We ran r2SCAN+rVV10 on rescaled rev-vdW-DF2 geometries on S/Rh(211) (stepped surface) (1.4 × 10¹⁴ S atoms/cm², lowest-energy position) (remark: the same calculation in rev-vdW-DF2 missed its lab check on pure metals; the slab may have a lower magnetic state) and found that its adsorption energy Ead of sulfur with μ_S = E(H2S) − E(H2) (gas-phase molecules, Ead < 0 exothermic) is -2.78 eV.
We ran RPBE-D3(0) on r2SCAN+rVV10 geometries on one He atom on free-standing monolayer 1H-MoS2 with a vacancy of one Mo and three of its S neighbours (cut from the upper face) (remark: r2SCAN+rVV10 missed its lab check on the few such cases measured; the defect has reconstructed, with an atom moved to another site) and found that its energy of the upper-side physisorbed state relative to the separated gas and sheet, negative if bound is -0.028 eV.
We ran rev-vdW-DF2//r2SCAN+rVV10 on the reaction P2(g) → P2* (adsorption of a growth species) on clean GaAs(111)A-2×2 (1.66 nm² cell) (remark: not checked against measurements) and found that its energy change on adsorption ΔE is -0.73 eV.
When an adatom of phosphorus on the Ti5Si3(0001) surface terminated by a mixed silicon–titanium layer (2.1 × 10¹⁴ P atoms/cm², lowest-energy position) is calculated with RPBE on rescaled rev-vdW-DF2 geometries (remark: the same calculation in rev-vdW-DF2 missed its lab check on pure metals), the E_ads(P) vs. PH3(g) − 3/2 H2(g) (exothermic if < 0) is -1.63 eV.